Calculated properties

| Compound | System | Theory | Remark | Result |
|---|---|---|---|---|
| single tungsten adatom on copper (110) subjected to 1.5% in-plane biaxial compression | - | transition-state theory on PBEsol with r2SCAN+rVV10's prefactor | not checked against measurements; the adatom is metastable, as it's lower once it enters or rearranges the surface; the adatom is partly embedded, or the surface buckles under it; the prefactor is assumed, and may be tenfold off; only a scale, as the barrier is under 3 kT | site-exchange rate per path with a top-layer atom, 25 °C 4.5e+12 s⁻¹; site-exchange rate per path with a top-layer atom, 100 °C 4.8e+12 s⁻¹; site-exchange rate per path with a top-layer atom, 250 °C 5.1e+12 s⁻¹; site-exchange rate per path with a top-layer atom, 400 °C 5.3e+12 s⁻¹ |
| elementary step *HCHO → *CH2 + *O on Ir(111) in the presence of 1.9 adsorbed MeCp per nm² | in-plane cell area 1.61 nm² | rev-vdW-DF2 | this method missed its lab check on clean surfaces' barriers | activation energy from the adsorbed reactant 0.99 eV |
| the transition state of the gas-phase protolysis Ru(C2H5)Cp(CO)2 + CH3OH → Ru(CH3O)Cp(CO)2 + C2H6 | singlet path, step 1 of 2 | ωB97X-D3(BJ) | - | scissile Ru–C bond distance 2.28 angstrom; Mayer bond order of the Ru–C bond broken in the reaction 0.62; scissile H–O bond distance 1.21 angstrom; Mayer bond order of the H–O bond broken in the reaction 0.45; Ru–O distance (bond formed in the reaction) 2.79 angstrom; Mayer bond index of the Ru-O bond that the reaction creates 0.00 |
| hydroxylated α-cristobalite SiO2(101) (single silanols, 4.9 OH/nm²) | reaction O-B(OMe)2* + H2O → O-B(OH)(OMe)* + MeOH (co-reactant's ligand exchange; following O-H* + B(OMe)3 → O-B(OMe)2* + MeOH; the grafted B is bonded to one O of the surface), in-plane supercell area of 1.63 nm² | transition-state theory on r2SCAN+rVV10 | this method missed its lab check on barriers; a higher saddle may lie on the way; the products lie above the transition state | log10 of the gas-surface reaction rate per available site (s⁻¹) at a reactant partial pressure of 1 Torr and 100 °C 1.3; log10 of the gas-surface reaction rate per available site (s⁻¹) at a reactant partial pressure of 1 Torr and 200 °C 1.1; log10 of the gas-surface reaction rate per available site (s⁻¹) at a reactant partial pressure of 1 Torr and 300 °C 1.0; log10 of the gas-surface reaction rate per available site (s⁻¹) at a reactant partial pressure of 1 Torr and 400 °C 1.0; base-10 logarithm of the forward reaction rate constant (s⁻¹) from the adsorbed complex at 100 °C 2.8; base-10 logarithm of the forward reaction rate constant (s⁻¹) from the adsorbed complex at 200 °C 4.6 |
| reaction Mo((CH3)3CN)2(N(CH3)2)2* → Mo((CH3)3CN)2(CH3NCH2)(N(CH3)2)* + H* on Mo(321) precovered with 3.0 N(CH3)2 per nm² | in-plane cell area 1.67 nm² | harmonic transition-state theory on r2SCAN+rVV10//rev-vdW-DF2 | the same calculation in rev-vdW-DF2 missed its lab check on clean surfaces' barriers; the program warned about an electronic state; an adsorbed state may be short-lived; may be too fast, as any rise to the separated fragments isn't counted; further bonds break past the saddle | base-10 logarithm of the forward reaction rate constant in s⁻¹ at 200 °C 4.6; base-10 logarithm of the forward reaction rate constant in s⁻¹ at 300 °C 4.9; base-10 logarithm of the forward reaction rate constant in s⁻¹ at 400 °C 5.0 |
| reaction NiCp(NO)* → Ni(Cp)* + NO* on Al/Ni-terminated NiAl(110) precovered with 2.1 CH3CH(CH2)CH3 per nm² | in-plane cell area 0.94 nm² | harmonic transition-state theory on rev-vdW-DF2 | this method missed its lab check on clean surfaces' barriers; may be too fast, as any rise to the separated fragments isn't counted | base-10 logarithm of the forward reaction rate constant in s⁻¹ at 200 °C 4.8; base-10 logarithm of the forward reaction rate constant in s⁻¹ at 300 °C 6.3; base-10 logarithm of the forward reaction rate constant in s⁻¹ at 400 °C 7.3; base-10 logarithm of the reaction probability per incident gas molecule at 300 °C, if not blocked by the layer 0.0 |
| SrF2(111) | reaction Sr(CF3COO)2* → Sr vacancy + Sr(CF3COO)2(g) at a top Sr atom (originally bonded to 7 F), 1.29 nm² cell | ωB97M-V//r2SCAN+rVV10 | not checked against measurements | E_des of the etch product 6.05 eV |
| amorphous oxide of Ga and Zn in the atomic ratio 1:5 | O atom (bonded to 1 Ga and 3 Zn; 3.50 Å from the defect) at interstitial H (charge -1; as a hydroxyl; nearest metals Zn at 2.2 Å, Zn at 2.3 Å, Zn at 2.3 Å, Zn at 2.4 Å and Zn at 2.5 Å) | r2SCAN | not checked against measurements; a learned potential made the glass; it may ionize in a larger cell; metals trap two of the electrons, and in HSE06 such forms are almost never as stable as charge +1; without the cell's charged background, about 0.2 eV higher per unit of positive charge; with the core hole its sign may differ | initial-state O 1s core-level shift (CLS) from the mean O binding energy in the defect-free film 0.17 eV; initial-state ΔBE(O 1s) vs. the same atom without the defect -0.09 eV |
| S on O's site near the interface of amorphous HfO2 on monolayer MoS2 | 1.4 Å into the amorphous HfO2 from interface 2, at a site bonded to 3 Hf | TASK | one site in one model; a metastable level in HSE06; the glass itself may hold the carrier; includes a wider rearrangement of the stack; the same calculation in HSE06 missed its lab check | Fermi level at the +1/0 charge-state crossover, relative to the monolayer MoS2 VBM 0.61 eV |
| monoclinic ZrO2 | Zr_{i} defect, total spin moment of 0 μB in the 0 charge state and 1 μB in the -1 charge state, with a metastable structure in the 0 charge state | r2SCAN | the host also self-traps holes; such energies were too low in their lab check | vertical optical emission energy, defect to valence band, charge -1 before capture 3.46 eV |
| ferroelectric orthorhombic (Pca2_1) Hf0.5Zr0.5O2(111) sandwiched between short-circuited Rh(111) electrodes | 6 cation planes thick, ordered alloy, fcc Rh strained to fit the film, abrupt single-domain model, polarization counted from cubic fluorite, with 1/2 N added for each outermost cation at its top interface, polarized away from the top interface | LDA on r2SCAN+rVV10 geometries | the same calculation in HSE06 missed its lab check | electron Schottky barrier height with polarization pointing away from the interface 2.29 eV; conduction-band offset from the electrode Fermi level (P toward the interface) 1.85 eV; p-type Schottky barrier with polarisation pointing away from the interface 1.68 eV; p-type Schottky barrier with polarisation pointing towards the interface 2.12 eV |
| wurtzite GaN | Au_{Ga} defect, q = -2, defect density 1×10²⁰ cm⁻³, without phonon-carrier scattering, orientational average | r2SCAN + T-matrix and Boltzmann transport | this method missed its lab check on dopants that give free carriers; the defect's scattering is probably a little low | κ_L (300 K, defect IFC perturbation only) 92.0 W/mK |